Computed values

1. LuOsB4 in Pbam: r²SCAN Im ε$_{inter}$ at ħω = 0.5 eV 36, Im ε$_{inter}$ at ħω = 0.75 eV 25, Im ε$_{inter}$ at ħω = 1 eV 19, Im ε$_{inter}$ at ħω = 1.25 eV 17, Im ε$_{inter}$ at ħω = 1.5 eV 14, Im ε$_{inter}$ at ħω = 2 eV 12